Calculated properties

TaNbN2 (11-20) surface (space group P-6m2), d_slab = 4.5 Å; PET-OMAD-S (machine-learned potential); surface energy 2.5 J/m2